First-principles data

Calculations on monoclinic MgGeO3 (space group #12) with PBEsol yield a lowest zone-center optical phonon frequency (negative if imaginary) of 134.2 cm-1, an average high-frequency dielectric constant of 3.700 and an isotropically averaged refractive index n(λ → ∞) of 1.923. Experimentally, MgGeO3 (phase not stated) has a refractive index of 1.759 (at 589 nm, greatest principal value).
With PBEsol, we obtain for tetragonal Sr2HfSnO6 (space group #87) a lowest zone-center optical phonon frequency (negative if imaginary) of -75.07 cm-1, an average high-frequency dielectric constant of 4.263, an isotropically averaged refractive index n(λ → ∞) of 2.065 and a birefringence (n_e − n_o) of 0.031.
With MACE-MPA-0 (machine-learned potential), we obtain for tetragonal ordered PtGe0.5Si0.5 (space group #99) a lowest zone-center optical phonon frequency (negative if imaginary) of 75.04 cm-1.
Calculations on rhombohedral MgScGaO4 (space group #160) with SevenNet-0 (machine-learned potential) yield a lowest zone-center optical phonon frequency (negative if imaginary) of 116.0 cm-1.
Calculations on In3Al2As4Sb (space group Cm) with PBEsol yield a lowest zone-center optical phonon frequency (negative if imaginary) of 46.57 cm-1.
With PET-OMat-S (machine-learned potential), we obtain for Ti3Ta2NbC6 (space group C2/m) a lowest zone-center optical phonon frequency (negative if imaginary) of 119.8 cm-1.
With PBE, we obtain for trigonal AuCuSn2 (space group #164) a lowest zone-center optical phonon frequency (negative if imaginary) of 75.91 cm-1.
Calculations on Fe3CoPdNi (space group Cm) with EAM (force field) yield a lowest zone-center optical phonon frequency (negative if imaginary) of 123.8 cm-1.
With PBEsol, we obtain for monoclinic SnSi2Ge3 (space group #8) a lowest zone-center optical phonon frequency (negative if imaginary) of 60.81 cm-1.
With PBE, we obtain for SnPtSe4 (space group Imma) a lowest zone-center optical phonon frequency (negative if imaginary) of 55.27 cm-1.
Calculations on tetragonal RuRh2CoAl4 (space group #99) with PET-OMat-S (machine-learned potential) yield a lowest zone-center optical phonon frequency (negative if imaginary) of 95.97 cm-1.
Calculations on rhombohedral BiSbSTe2 (space group #160) with PET-OMAD-S+D3(BJ) (machine-learned potential) yield a lowest zone-center optical phonon frequency (negative if imaginary) of 47.60 cm-1.
Calculations on trigonal MnFeCo (space group #156) with SevenNet-0 (machine-learned potential) yield a lowest zone-center optical phonon frequency (negative if imaginary) of 92.31 cm-1.
With PBE, we obtain for TaNbMo3 (space group R3m) a lowest zone-center optical phonon frequency (negative if imaginary) of 165.3 cm-1.
With PET-OMat-S (machine-learned potential), we obtain for rhombohedral Pb2CGe (space group #160) a lowest zone-center optical phonon frequency (negative if imaginary) of 39.31 cm-1.
With PBEsol, we obtain for In3GaAlP5 (space group R3m) a lowest zone-center optical phonon frequency (negative if imaginary) of 41.53 cm-1.
With PBEsol, we obtain for hexagonal CoAg (space group #194) a lowest zone-center optical phonon frequency (negative if imaginary) of 61.40 cm-1.
Calculations on Bi2PCl2I (space group Pmn21) with SevenNet-l3i5+D3(BJ) (machine-learned potential) yield a lowest zone-center optical phonon frequency (negative if imaginary) of 26.43 cm-1.
With PET-OMat-S (machine-learned potential), we obtain for Cr3Fe2 (space group C2/m) a lowest zone-center optical phonon frequency (negative if imaginary) of 150.6 cm-1.
With PBEsol, we obtain for monoclinic IrPtSi2 (space group #11) a lowest zone-center optical phonon frequency (negative if imaginary) of 65.44 cm-1.
With PBE+D3(BJ), we obtain for monoclinic Hf2PS2Cl (space group #6) a lowest zone-center optical phonon frequency (negative if imaginary) of 61.97 cm-1.
With PBE+D3(BJ), we obtain for a 2D slab of 2H-PbI2 (space group #164) (2 monolayers) a lowest zone-center optical phonon frequency (negative if imaginary) of 10.87 cm-1.
Calculations on monoclinic HfNb2C3 (space group #12) with PET-OMAD-S (machine-learned potential) yield a lowest zone-center optical phonon frequency (negative if imaginary) of 115.8 cm-1.
Calculations on orthorhombic ordered W0.25Mo0.75C (space group #44) with PBEsol yield a lowest zone-center optical phonon frequency (negative if imaginary) of 198.4 cm-1.
With PET-OMat-S (machine-learned potential), we obtain for monoclinic ordered W0.5Mo0.5GeSi (space group #12) a lowest zone-center optical phonon frequency (negative if imaginary) of 135.6 cm-1.
Calculations on trigonal CdZn2SeTe2 (space group #156) with Stillinger-Weber (force field) yield a lowest zone-center optical phonon frequency (negative if imaginary) of 50.48 cm-1.
Calculations on trigonal ordered ZnSe0.5Te0.5 (space group #156) with PBE yield a lowest zone-center optical phonon frequency (negative if imaginary) of 44.28 cm-1.
With PET-OMat-S (machine-learned potential), we obtain for SrAgCoAs2 (space group P4/nmm) a lowest zone-center optical phonon frequency (negative if imaginary) of 61.90 cm-1.
Calculations on rhombohedral Pt2Cu3 (space group #166) with EAM (force field) yield a lowest zone-center optical phonon frequency (negative if imaginary) of 50.96 cm-1.
With PET-OMat-S (machine-learned potential), we obtain for hexagonal ZrWC2 (space group #187) a lowest zone-center optical phonon frequency (negative if imaginary) of 138.0 cm-1.
With PET-OMAD-S (machine-learned potential), we obtain for orthorhombic ordered In0.4Ga0.6P (space group #44) a lowest zone-center optical phonon frequency (negative if imaginary) of 56.94 cm-1.
With EAM (force field), we obtain for FeNi6 (space group C2/m) a lowest zone-center optical phonon frequency (negative if imaginary) of 124.6 cm-1.